{"formula": "OH-terminated amorphous SiO2 (4.1 OH/nm²)", "case": "reaction O-H* + (O)2WCl3* → (O)3WCl2* + HCl (later ligand exchange; following O-H* + WCl5 → O-WCl4* + HCl and then O-H* + O-WCl4* → (O)2WCl3* + HCl; the grafted W is bonded to two O of the surface), slab model with a 1.45 nm² lateral cell", "xc": "transition-state theory on RPBE//r2SCAN+rVV10", "remark": "r2SCAN+rVV10 missed its lab check on barriers; may be largely strain; one patch of a glass that a learned potential made", "log₁₀ of the first-order rate constant for barrier crossing at 100 °C, in s⁻¹": -4.6, "log₁₀ of the first-order rate constant for barrier crossing at 200 °C, in s⁻¹": -1.0, "log₁₀ of the first-order rate constant for barrier crossing at 300 °C, in s⁻¹": 1.3, "log₁₀ of the first-order rate constant for barrier crossing at 400 °C, in s⁻¹": 2.9}
{"formula": "amorphous In-Ga-Zn-O (In:Ga:Zn = 4:2:3)", "case": "Zn atom (bonded to 4 O; 2.80 Å from the defect) at interstitial H (charge +1; as a hydroxyl; nearest metals Zn at 2.4 Å, Zn at 2.5 Å, Ga at 2.6 Å, In at 2.7 Å and In at 2.8 Å)", "xc": "LAK on r2SCAN geometries", "remark": "such values missed their lab check; a learned potential made the glass", "⁶⁷Zn quadrupole coupling constant (C_Q) [MHz]": 13.7}
{"formula": "bare NiAl(110)", "case": "F atom (bonded to Al of the surface) of adsorbed atomic F, coverage 1.08 per nm²", "xc": "PBEsol ΔSCF on r2SCAN+rVV10 geometries", "remark": "not checked against measurements", "F 1s binding energy shift relative to F bonded to H in gas-phase HF (work function of the adsorbate-free surface added) [eV]": -6.17}
{"formula": "acid–base equilibrium [Pd(NH3)(H2O)3]²⁺ ⇌ H⁺ + [Pd(NH3)(OH)(H2O)2]⁺ in aqueous medium", "xc": "DLPNO-CCSD(T)/CBS//B3LYP-D4 plus ωB97M-V/SMD solvation with no outer waters and a literature proton hydration energy", "remark": "the same calculation in ωB97M-V/SMD missed its lab check; the method's mean absolute error on like measurements is 4.4 log units", "acid dissociation exponent at 25 °C": 0.0}
{"formula": "gaseous TaCl4(NHiPr)", "xc": "PBE0-D3(BJ)", "minimum Ta-Cl distance from the central atom to a ligand [Å]": 2.294, "longest tantalum-chlorine distance from centre to ligand [Å]": 2.331, "Ta-N internuclear separation (center-ligand) [Å]": 1.926, "IAO atomic charge at the Ta center [e]": 1.38, "Q_Bader of the central Ta [e]": 2.64}
{"formula": "Mo3Si(110) slab with one Al atom substituted at the Mo site 2.4 Å below its Si-terminated surface", "xc": "RPBE on rescaled rev-vdW-DF2 geometries", "remark": "the same calculation in rev-vdW-DF2 missed its lab check on pure metals", "E_sub (Al replacing Mo, solid Al and Mo as references) [eV]": 0.65, "ΔE_seg (this site minus the equivalent site at 4.1 Å depth) [eV]": -0.05}
{"formula": "a single Cu adatom on one layer of pseudomorphic Ir on Cu(111)", "xc": "DFT (PBEsol)", "remark": "not checked against measurements; probably depends on the cell's size; the added element's arrangement is assumed", "Ea for hopping along the fast-diffusion direction [eV]": 0.160}
{"formula": "wurtzite Al0.67Sc0.33N with La on 4.17% of the cation sites", "case": "stress-free, one quasi-random Al30Sc16La2N48 cell, uniform polarization reversal through the layered hexagonal structure", "xc": "r2SCAN+rVV10", "V‡ per cation site [Å^3]": 22.77, "c/a at the transition state": 1.270, "theoretical band-gap energy (at the transition state) [eV]": 1.68}
{"formula": "Σ3 (11 11 -7)/(-1 -1 17) [1-10] asymmetric tilt grain boundary in aluminum, fcc phase", "xc": "DFT (r2SCAN)", "remark": "may include another fault beside the boundary; a lower structure may exist", "closest Al-Al approach [Å]": 2.70}
{"formula": "a-Al2O3 with a surface OH coverage of 7.2 per nm²", "case": "reaction O-H* + MoCl5 → O-MoCl4* + HCl at a full inhibitor layer of hexanethiol (bound by HexSH + OH* → C6H13S* + H2O; 4.5 per nm²), less one molecule per cell,, surface cell area 1.11 nm², p = 10 Pa", "xc": "transition-state theory on HSE06-D3(BJ)//r2SCAN+rVV10", "remark": "not checked against measurements; one patch of a glass that a learned potential made; the slab has a lower form; with estimated vibrations", "log10 of the rate constant from the adsorbed state in s⁻¹ at 400 °C": -0.8}
{"formula": "monoclinic HfO2", "sg": "P21/c", "case": "F on O's site next to N on O's site, charge -1, spin 1/2, on the O site with 4 Hf at a mean 2.20 Å and the O site with 3 Hf at a mean 2.08 Å, about C1 symmetry, nucleus: F with 3 Hf at 2.17 to 2.29 Å, part of the defect, 2.17 Å from the atom with the most spin", "xc": "r2SCAN on HSE06 geometries", "spin-up minus spin-down electron count in the atom's Voronoi cell [electrons]": 0.009}
{"formula": "antiparallel-stacked PtS2 bilayer in the AbC AcB configuration", "case": "P = 1 GPa along the layer normal, ABC notation starting at the bottom, uppercase for anion sites", "xc": "HSE06 on r2SCAN+rVV10 geometries", "remark": "not checked against measurements", "atom-averaged electrostatic potential of the upper layer minus that of the lower layer [mV]": 109.0}
{"formula": "outward diffusion of H at the Ru(0001) surface", "case": "1.7 H atoms/nm², from its most stable site 2.15 to 4.3 Å deep to that up to 2.15 Å deep, no tunneling", "xc": "BEEF-vdW + harmonic transition-state theory on rescaled rev-vdW-DF2 geometries and vibrations", "log₁₀ rate constant (s⁻¹) at 200 °C": 5.6, "log₁₀ rate constant (s⁻¹) at 300 °C": 6.9, "log₁₀ rate constant (s⁻¹) at 400 °C": 7.8}
{"formula": "gas-phase reaction Ni(Me-amd)2 → Ni(CH3NCNCH3)(Me-amd) + CH3", "case": "Me-amd: N,N'-dimethylacetamidinate", "xc": "rev-vdW-DF2//PBE0-D3(BJ)", "remark": "not checked against measurements", "heat of reaction, ΔH, at 298 K [kJ/mol]": 328.0}
{"formula": "(10-10) facet of LaCl3", "case": "reaction La(py)* + 3 Cl* → La vacancy + LaCl3(py)(g) (py = pyridine) at a top La atom (originally bonded to 8 Cl), periodic surface cell, 1.96 nm² in area", "xc": "rev-vdW-DF2//r2SCAN+rVV10", "remark": "not checked against measurements", "desorption energy of the volatile etch product [eV]": 4.38}
{"formula": "Mo on Ta's site in amorphous Ta50N32O18", "case": "mean over sites", "xc": "RPBE on r2SCAN geometries", "remark": "not checked against measurements; a learned potential made the glass; the electronic state varies in some hops; sites were chosen for an easy hop of the host's atom", "migration barrier into a neighboring Ta vacancy [eV]": 1.52}
{"formula": "regular Si-Si bond near the interface of SiO2 on relaxed Si0.25Ge0.75(001)", "case": "0.7 Å into the Si0.25Ge0.75 from interface 2, total charge 0, reaction: Si-Si + H2 → Si-H + H-Si", "xc": "DFT (r2SCAN)", "remark": "one path at one site in one model; a route with other bond changes is lower; only H's modes are counted; not checked against measurements", "ZPE correction to the forward barrier (H) [eV]": -0.076, "ZPE correction to Ea,fwd with D in place of H [eV]": -0.054, "zero-point energy correction to the reverse barrier for hydrogen [eV]": -0.085, "ΔZPE of the reverse barrier with deuterium [eV]": -0.060, "zero-point vibrational energy (ZPVE) correction to the energy of reaction, with H [eV]": 0.009, "ZPE correction to the reaction energy (D) [eV]": 0.006}
{"formula": "gas-phase reaction MoF4Cl → MoF4 + Cl", "xc": "a collision-limit estimate on ωB97M(2)//PBE0-D3(BJ)", "remark": "not checked against measurements", "upper bound on log10(k∞/s⁻¹) at 200 °C": -12.3, "upper bound on log10(k∞/s⁻¹) at 300 °C": -7.2, "upper bound on log10(k∞/s⁻¹) at 400 °C": -3.7}
{"formula": "Si(111), with one H on each top Si atom", "case": "etch step (*Si)GeH3 + HF(g) → *SiH + GeH3F(g) (HF breaking the last Ge-Si back bond), 1.15 nm² cell", "xc": "transition-state theory on RPBE//r2SCAN+rVV10", "remark": "r2SCAN+rVV10 missed its lab check on barriers", "base-10 logarithm of the forward rate per unoccupied site in s⁻¹, from the gas at 1 Torr, 25 °C": -28.0, "base-10 logarithm of the forward rate per unoccupied site in s⁻¹, from the gas at 1 Torr, 250 °C": -14.8, "base-10 logarithm of the forward rate per unoccupied site in s⁻¹, from the gas at 1 Torr, 600 °C": -7.6}
{"formula": "isolated system of one neutral vanadium atom and one neutral rhenium atom", "case": "unrestricted formalism, lowest electronic state obtained", "xc": "scalar-relativistic r2SCAN", "excess of α over β electrons at an interatomic distance of 1.3 Å": 0.00, "excess of α over β electrons at an interatomic distance of 1.4 Å": 0.00, "excess of α over β electrons at an interatomic distance of 1.5 Å": 0.00, "excess of α over β electrons at an interatomic distance of 1.6 Å": 0.00}
{"formula": "low-density amorphous InGaZnO4 (5.24 g/cm³)", "case": "Zn atom (neighbours O at 1.96, 1.98 and 1.98 Å; nearest metal Zn at 2.94 Å; 1.77 Å from the defect) at an O vacancy (charge +1; the missing O was bonded to 2 Ga and 1 Zn; nearest metals Zn at 1.8 Å, Ga at 1.8 Å, Ga at 2.8 Å, Ga at 3.7 Å and In at 3.9 Å)", "xc": "LAK on r2SCAN geometries", "remark": "not checked against measurements; a learned potential made the glass; the isotropic part lacks core polarization; this form is never the stable one in HSE06", "isotropic HFCC of ⁶⁷Zn [MHz]": 77.0, "⁶⁷Zn hyperfine principal value (smallest in magnitude) [MHz]": 69.0, "intermediate-magnitude principal value of the ⁶⁷Zn hyperfine tensor [MHz]": 74.0, "largest-magnitude principal value of the ⁶⁷Zn hyperfine tensor [MHz]": 87.0}
{"formula": "pristine Mo(110)", "case": "inhibitor layer of butanoic acid (bound by nPrCOOH → C4H7O* + O* + ½ H2), 1.54 nm² of surface per supercell", "xc": "rev-vdW-DF2//r2SCAN+rVV10", "remark": "r2SCAN+rVV10 missed its lab check on layers' densities and losses; the first product reacted further", "reaction energy per newly adsorbed molecule as the surface density rises from 3.9 to 4.6 molecules/nm² [eV]": -1.78}
{"formula": "substitutional O at the Co site 4.3 Å below the Co/Si-terminated CoSi(100) surface", "case": "off-site relaxation of O", "xc": "RPBE on rescaled rev-vdW-DF2 geometries", "remark": "the same calculation in rev-vdW-DF2 missed its lab check on pure metals; the clean slab may be magnetic", "energy of substituting oxygen from gaseous H2O less H2 for cobalt, with the removed atom going to ferromagnetic solid cobalt [eV]": 3.43}
{"formula": "divanadium nitride", "sg": "#162", "case": "interstitial hydrogen atom (H(i)), another low-energy site, H with 6 V and 2 N neighbors, 1.96 Å from the nearest ideal V lattice position", "xc": "PBEsol on rescaled r2SCAN geometries", "remark": "not checked against measurements", "ΔE without ZPE vs. the lowest-energy r2SCAN site (H next to 6 V and 2 N) [eV]": 0.05}